r2SCAN run on RbMn2Sb2 [I4/mmm] finished: net magnetic moment = 0.00 μB/atom
r²SCAN+U run on FeCuNa₂O₄ [P-1, No. 2] finished: net magnetic moment = 0.00 μB/atom
r2SCAN run on RhMn₂ [Pnma, No. 62] finished: net magnetic moment = 0.00 μB/atom
r²SCAN+rVV10 run on BaOsNbO6 [P312] finished: net magnetic moment = 0.00 μB/atom
r²SCAN+U run on MnNb2O6 [Pbcn] finished: net magnetic moment = 0.00 μB/atom
r²SCAN+rVV10 run on TiTeI [R3m, No. 160] (remark: the magnetic order is undecided) finished: net magnetic moment = 0.00 μB/atom
HSE06 run on Rb3NaMo2O8 [P-3m1] finished: net magnetic moment = 0.00 μB/atom
r²SCAN+rVV10 run on V₄S₉Br₄ [P4/nmm, No. 129] finished: net magnetic moment = 0.00 μB/atom
r2SCAN run on Nb₂CuAcO₇ [Amm2, No. 38] finished: net magnetic moment = 0.00 μB/atom
r²SCAN+rVV10 run on Fe(OH)₂Cl·H₂O [P1, No. 1] finished: net magnetic moment = 0.00 μB/atom
r2SCAN run on Cu₉O₈ [P2/m, No. 10] (remark: the magnetic order is undecided) finished: net magnetic moment = 0.00 μB/atom
r²SCAN+U run on CoCa₂O₄ [Cmce, No. 64] (remark: the magnetic order is undecided) finished: net magnetic moment = 0.14 μB/atom